wz-GaN:Mg,Ti with 12.5% Mg and 12.5% Ti as percentages of all cation sites, fully relaxed, single Ga36Mg6Ti6N48 SQS by HSE06 on r²SCAN+rVV10 geometries (remark: this method missed its lab check) => calculated bandgap energy (counting any defect levels) 2.69 eV